First-principles data

| Compound | Space group | System | measured | Method | Result |
|---|---|---|---|---|---|
| hexagonal Y$_2$O$_3$ | P$\bar{3}$m1 | - | Y2O3 (Ia-3): electronic permittivity 3.64, refractive index 1.92 (mean index) | r2SCAN+D3(BJ) | lowest zone-center optical phonon frequency (negative if imaginary) 142.7 cm-1; ⟨ε$_∞$⟩ 4.119; long-wavelength refractive index n$_∞$ averaged over polarisation directions 2.030; Δn (n$_e$ − n$_o$) -0.049 |
| Ti$_6$ZrMoC$_4$ | R3m | - | - | SevenNet-l3i5 (machine-learned potential) | lowest zone-center optical phonon frequency (negative if imaginary) 170.6 cm-1 |
| β1-Cu$_3$Al | Fm$\bar{3}$m | +1.5% uniaxial strain along [111] | - | HSE | lowest zone-center optical phonon frequency (negative if imaginary) 143.3 cm-1 |
| GeSbTe$_3$ | R3m | - | - | r2SCAN+rVV10 | lowest zone-center optical phonon frequency (negative if imaginary) 40.53 cm-1 |
| Zr$_3$PtAl$_3$Si$_2$ | P$\bar{6}$2m | - | - | HSE | lowest zone-center optical phonon frequency (negative if imaginary) 68.97 cm-1 |
| SrLaZnNbO6 | P1 | - | - | SevenNet-0 (machine-learned potential) | lowest zone-center optical phonon frequency (negative if imaginary) 48.06 cm-1 |
| BaCaAgAu$_2$ | I$\bar{4}$m2 | - | - | PET-OMAD-S (machine-learned potential) | lowest zone-center optical phonon frequency (negative if imaginary) 53.07 cm-1 |
| Ga$_3$Al$_2$BAs$_6$ | P3m1 | +1.6% biaxial strain in the (0001) plane | - | r²SCAN | lowest zone-center optical phonon frequency (negative if imaginary) 43.93 cm-1 |